Task: estimate the LDA result for V3AlN2 (P63/mmc) (remark: doubtful: it includes the strain energy of another functional's geometry).
Answer: formation energy from the elements -1.14 eV atom⁻¹